{"formula": "In-Ga-Zn oxide (amorphous, 1:2:1 metal atomic ratio)", "case": "O atom (bonded to 3 Ga; 3.26 Å from the defect) at interstitial H (charge +1; as a hydroxyl; nearest metals Ga at 2.5 Å, Zn at 2.5 Å, Zn at 2.6 Å, In at 2.8 Å and Ga at 3.0 Å)", "xc": "DFT (r2SCAN)", "remark": "not checked against measurements; a learned potential made the glass; without the cell's charged background, about 0.2 eV higher per unit of positive charge; with the core hole its sign may differ", "O 1s XPS binding energy shift (initial-state approximation) referenced to the mean of all O sites in the defect-free film [eV]": 0.88, "defect-induced initial-state shift in the O 1s binding energy of the same atom [eV]": -0.20}